Computed values

Calculations on a neutral Ta-on-Zr antisite (6-fold site) in Zr5TaSb2 in C2/c (32-atom cell, from the pure elements) with GGA-PBEsol yield a formation energy of 0.9 eV. Calculations on a neutral Cd-on-Zn antisite (site 2 of 2) in MgCdZnSe3 in P3m1 (48-atom cell, from the pure elements) with GAM (remark: doubtful: it includes the strain energy of another functional's geometry) yield a formation energy of 0.3 eV. With r²SCAN, we obtain for a neutral Zr vacancy in ZrFeZn4 in F-43m (24-atom cell, from the pure elements) a formation energy of 0.4 eV. Calculations on a neutral Ta vacancy in Ti3Ta2Ge3 in P63/mcm (32-atom cell, from the pure elements) with TM (remark: doubtful: it includes the strain energy of another functional's geometry) yield a formation energy of 1.8 eV.